Computed values

AM05 run on SnZrS4 (P-3m1, no. 164) finished: electron band mass = 0.48 m0
LDA run on InGaAl2Sb4 (Cm, no. 8) finished: electron band mass = 0.03 m0
revTPSS run on Li2TaAsO6 (R-3, no. 148), fixed Li2TaNbO6 cell finished: electron band mass = 0.57 m0
PBEsol run on La2CdSnO6 (P21/c, no. 14), +2.4% [100]/[010] shear strain finished: electron band mass = 0.62 m0
PBEsol run on InGa3O6 (R3, no. 146), -1% (0001) biaxial strain finished: electron band mass = 0.21 m0
PBEsol run on Li4Co3OF8 (Cm, no. 8), biaxially strained by +2% in the (100) plane, cell otherwise fixed (remark: doubtful: the gap is so narrow that the bands may be inverted) finished: electron band mass = 6.79 m0
LDA run on ScInGa2O6 (R3, no. 146), biaxially strained by -1.5% in the (0001) plane, cell otherwise fixed finished: electron band mass = 0.32 m0
r²SCAN run on SnPbHf2O6 (Amm2, no. 38) finished: electron band mass = 0.35 m0
rev-vdW-DF2 run on CdPbO2, sheet, +2% biaxial strain in its plane finished: electron band mass = 0.69 m0
vdW-DF2 run on manganese monotelluride (Cmc21, no. 36), -0.75% axial strain in the [010] direction (remark: doubtful: the k-points may have missed a band edge, or a crossing of bands) finished: electron band mass = 1.89 m0
PBEsol run on ScLuAl2Se6 (P21/c) finished: electron band mass = 1.31 m0
PBEsol run on In2GaAlO6 (Cm, no. 8) finished: electron band mass = 0.21 m0